Task: estimate the r2SCAN result for the (101̄0) facet of Na₃Ba₃AsSb₂ (P6̄2m, hexagonal) (21.6 Å thick film).
Answer: surface formation energy 0.63 J/m^2

Q: What does r2SCAN give for P_S (site 1 of 3) in ordered ZnS₀.₅Se₀.₅ (Cm, monoclinic) (1-in-9 replacement)?
A: The cell parameter a is 6.761 angstrom, the unit-cell edge length b is 3.904 angstrom, the unit-cell edge length c is 19.34 angstrom, the ⟨dNN⟩ (dopant site, 4-fold coordination) is 2.310 angstrom and the relative change in volume per atom is 0.040 %.

Q: What does HISS give for Cd_Sn (5-fold site) in Ca₂Pt₄AuSn₃ (C222, orthorhombic) (1-in-9 replacement)?
A: The density of electronic states g(E) within roughly 0.4 eV on either side of the Fermi level is 0.312 states/eV per atom.

Task: estimate the HSE06 result for the (001) facet of ScZr₂Bi (Cmcm, orthorhombic) (6.4 Å thick film).
Answer: calculated E_gap 0.00 eV

Q: What does r2SCAN give for the (100) facet of MgZn₂WN₄ (I4̄2m, tetragonal) (7.0 Å thick film)?
A: The calculated minimum direct band gap is 0.397 eV.

Q: What does LDA give for an ultrathin sheet of HfTaV₂S₈ (P2/m, monoclinic) (2 layers thick)?
A: The work function φ is 5.87 eV.

Task: estimate the HSE06 result for the (001) facet of GaSb (P4₂/mnm, tetragonal) (8.7 Å thick film).
Answer: calculated E_gap 1.24 eV
In experiments on bulk GaSb (zincblende, F-43m), the band gap is 0.75 eV (300 K).

Q: What does HISS give for K_Li in LiSr₂CuO₄ (P4/mmm, tetragonal) (1-in-4 replacement)?
A: The calculated E_gap (HOMO-LUMO) is 2.401 eV.

Task: estimate the HSE06 result for Al_Sn in MgAg₂Sn (P4/mmm, tetragonal) (1-in-8 replacement).
Answer: density of electronic states g(E) within roughly 0.4 eV on either side of the Fermi level 0.254 states/eV per atom

Q: What does MACE-MPA-0 (machine-learned potential) give for ordered MoGe₀.₅Si₁.₅ (P4mm, tetragonal)?
A: The frequency of the lowest Γ-point optical mode (negative values denote imaginary frequencies) is 137.7 cm-1.

Task: estimate the BEEF-vdW result for the (010) facet of Cd₅S₃SeTe (Imm2, orthorhombic) (6.4 Å thick film).
Answer: electron affinity 4.39 eV

Q: What does r²SCAN0 give for V_Rb⁰ (16-fold site) in Rb₂NiAs₂ (Cmcm, orthorhombic) (30-atom simulation cell) (remark: doubtful)?
A: The calculated widest gap in the density of states around EF is 2.115 eV.

Task: estimate the r²SCAN+D3(BJ) result for Hgᵢ⁰ in Ca₂HgBr₆ (C2/m, monoclinic) (27-atom simulation cell).
Answer: calculated widest gap in the density of states around EF 1.486 eV and calculated E_gap (HOMO-LUMO) 1.305 eV

Q: What does LDA give for N substituting for O in Hf2O (Pnnm) (1 in 8)?
A: The density of electronic states g(E) within roughly 0.4 eV on either side of the Fermi level is 0.418 states/eV per atom.

Task: estimate the r²SCAN+D3(BJ) result for Mo_Sn in pyrite-type SnO₂ (Pa3̄, cubic) (dopant: Mo, 25%).
Answer: net spin magnetisation per cell 2 μ_B and largest local magnetic moment (spin contribution) 1.305 μ_B

Q: What does PBEsol+DMFT give for Co_As (5-fold site) in Y₂Ni₄GeAs₃ (P4̄m2, tetragonal) (dopant: Co, 16.7%)?
A: The maximum PM-phase persistent d-shell moment is 1.247 μ_B and the maximum instantaneous local moment of a d shell is 1.710 μ_B.

Q: What does r²SCAN+SOC give for the (110) facet of L10 CoNi (P4/mmm, tetragonal) (6.9 Å thick film)?
A: The net spin moment is 1.33 μB per atom.

Task: estimate the PBEsol result for Cd₂SnSiP₄ (I4̄, tetragonal).
Answer: calculated minimum direct band gap 1.153 eV

Q: What does rVV10 give for a sheet of In2SeS (Pmn21) (3 layers)?
A: The ionization energy is 5.80 eV.

Task: estimate the PBEsol result for a (110) slab of MgTiZn₂ (thickness: approx. 9 Å).
Answer: density of electronic states g(E) within roughly 0.2 eV on either side of the Fermi level 0.796 states/eV per atom

Q: What does r2SCAN give for Ni_Ir⁰ in Ir₃NiB₃ (R3̄, rhombohedral) (28-atom simulation cell)?
A: The average outward displacement of the defect's nearest neighbors is -0.034 angstrom and the maximum host-atom displacement Δr_max is 0.120 angstrom.

Q: What does BEEF-vdW give for the (010) facet of Ba₃LaO₄ (C2/m, monoclinic) (3.8 Å thick film) (remark: doubtful: it includes the strain energy of another functional's geometry)?
A: The surface formation energy is 0.41 J/m^2.

Q: What does TASK give for the (010) facet of CsBr₃ (Pnma, orthorhombic) (16.4 Å thick film)?
A: The calculated minimum direct band gap is 2.724 eV.

Task: estimate the r2SCAN result for Pd_Co⁰ in CoPd₂ (I4/mmm, tetragonal) (27-atom simulation cell).
Answer: density of electronic states g(E) within roughly 0.4 eV on either side of the Fermi level 0.739 states/eV per atom, electron spin polarization in an energy window around EF -56.67 %, net spin magnetisation per cell 23.08 μ_B and largest local magnetic moment (spin contribution) 2.267 μ_B

Q: What does r²SCAN+rVV10 give for Ti₂Zr₂Se₇Te (Pm, monoclinic)?
A: The E_f is -1.36 eV/atom.

Task: estimate the SCAN+rVV10 result for ZrTiTa₁₂W₂ (Fm3̄, cubic).
Answer: atomic volume 17.7 Å³ per atom

Task: estimate the r²SCAN+D3(BJ) result for a neutral S vacancy (site 8 of 8) in Hf2ZrTiS8 (P3m1) (36-atom cell).
Answer: average outward displacement of the defect's nearest neighbors 0.307 angstrom and maximum host-atom displacement Δr_max 0.322 angstrom

Q: What does HSE06 give for the (101̄1) facet of Nb₁₀Ge₇ (P3̄1m, trigonal) (8.4 Å thick film)?
A: The density of electronic states g(E) within roughly 0.2 eV on either side of the Fermi level is 0.337 states/eV per atom.

Task: estimate the TPSS result for Ca_In in hexagonal InGaO₃ (P6₃/mmc, hexagonal) (1-in-6 replacement) (remark: doubtful: it includes the strain energy of another functional's geometry).
Answer: substitution energy E_sub -0.93 eV

Q: What does HISS give for Hf_Ti (6-fold site) in Ti₄C₃Ge (P6₃/mmc, hexagonal) (dopant: Hf, 12.5%)?
A: The density of electronic states g(E) within roughly 0.4 eV on either side of the Fermi level is 0.221 states/eV per atom.

Task: estimate the r²SCAN+D3(BJ)-ATM result for Sᵢ⁰ in Cd₆S₅Se (R3, rhombohedral) (24-atom simulation cell).
Answer: calculated widest gap in the density of states around EF 1.365 eV and calculated E_gap (HOMO-LUMO) 1.365 eV

Q: What does BEEF-vdW give for Ba₃NiRu₂Ir₃Sb₆ (F222, orthorhombic) (remark: doubtful: it includes the strain energy of another functional's geometry)?
A: The E_f is -0.45 eV/atom.